First-principles data

an In dangling bond (backed by two P and one O) near the interface of HfO2 on In-terminated InP(001), 0.9 Å into the InP from interface 2, the lower cation-terminated (001) face of InP against HfO2, total charge +1, reaction: In-H + H in a bond of the channel → bare In + H2; HSE06 (remark: one path at one site in one model; the bonds that change differ from those named; the reactants have a lower arrangement; not checked against measurements); E(initial) − E(neutral DB) − E(H₂, gas) − E(hole at InP VBM) -0.66 eV